First-principles data

## amorphous In<sub>2</sub>O<sub>3</sub> (a-In<sub>2</sub>O<sub>3</sub>), O atom (neighbours In at 2.13 Å (which has 5 O), In at 2.14 Å (6 O), In at 2.26 Å (5 O)), defect-free, quenched sample 5, 1 eV broadening, energy scale calibrated to ZnO's measured peak
r²SCAN with half a core hole results
remark: such values missed their lab check; a learned potential made the glass
O K-edge absorption onset at a cross section of 0.25 Mb: 530.69 eV
spectral centroid E<sub>c</sub> of the oxygen K-edge absorption in the range 528 to 548 eV: 538.25 eV
1st peak energy in O K-XANES (of 4 peaks): 533.1 eV
O K-edge XAS peak position (peak 2 of 4): 538.3 eV
O K-edge photoabsorption peak location (no. 3 of 4): 540.2 eV
O K-edge XANES peak energy (peak 4 of 4): 545.3 eV